Simulation summary

compound, space group, method, mean atomic volume [Å3/atom]
CdMgNd2Fr2Po6, "P3m1, trigonal", r²SCAN+rVV10, 42.1